First-principles data

Crystal & Space group & System & Functional & Result \\
\hline
hexagonal NbB$_{2}$ & P6/mmm & vacancy-mediated migration of calcium, on the Nb sublattice, in a pair with one Nb vacancy & r2SCAN & net atomic charge of Ca from Bader analysis, lowest-energy state 1.15 e; m_Ca, lowest-energy state 0 μ_B; defect-induced volume change upon relaxation, lowest-energy state -0.2 Å³; shortest Ca–B interatomic distance in the most stable configuration 2.47 Å; shortest Ca–Nb interatomic distance in the most stable configuration 3.12 Å \\
W2C & P-31m & Ca on W's site & r2SCAN & partial charge on calcium from Bader analysis 1.19 e; local magnetic moment on Ca 0 μ_B; V$_{rel}$ 6.8 Å³; nearest Ca–C separation 2.23 Å \\